Crystal & Symmetry & Case & Method & Remark & Result \\
\hline
gaseous Sc(N(CH3)2)2(CH3) & - & - & ωB97X-D3(BJ) & - & μ_tot 1.21 D \\
wurtzite AlN & P63mc & Hf on Al's site next to Y on Al's site, in its lowest form at each charge & HSE06 hybrid DFT & not checked against measurements & ΔE^f (q = 0, hydrostatic, ΔV/V_0 = -1.5%) 447 meV; ΔE^f (q = 0, hydrostatic, ΔV/V_0 = +1.5%) -434 meV; E_form(ε_biax = -2%) − E_form(ε_biax = 0), (001) plane, q = 0 929 meV; E_form(ε_biax = +2%) − E_form(ε_biax = 0), (001) plane, q = 0 -995 meV; strain-induced shift in formation energy for the lowest-energy defect orientation, uniaxial stress along [100], -1% strain, q = 0 154 meV; strain-induced shift in formation energy for the lowest-energy defect orientation, uniaxial stress along [100], +1% strain, q = 0 -188 meV \\